Computed values

r2SCAN meta-GGA run on Ta3WMo2 (P4/mmm), (110) surface, 6.8 Å film finished: work function = 4.74 eV
r²SCAN+D3(BJ) run on Sr2IrO3 (Immm), (100) face, 5.5 Å thick layer finished: work function = 3.35 eV
MS-B86bl run on VGa2Al8 (P-1), (001) face, 13.9 Å thick layer finished: work function = 4.19 eV
DFT (PBEsol) run on Ti2Pd3 (Cmcm), (110) surface, 8.9 Å film finished: work function = 3.98 eV
r2SCAN meta-GGA run on Zr8CN2 (C2/m), (001) face, 14.6 Å thick layer finished: work function = 4.05 eV
HSE06 hybrid DFT run on Sc2Co3Si (P6_3/mmc), (10-10) face, 12.9 Å thick layer finished: work function = 3.66 eV
r²SCAN+rVV10 run on Sc4SiPS2 (I-4m2), (100) face, 10.5 Å thick layer finished: work function = 3.69 eV
rev-vdW-DF2 run on Sr2Ag (Pnma), (001) surface, 11.1 Å film finished: work function = 2.51 eV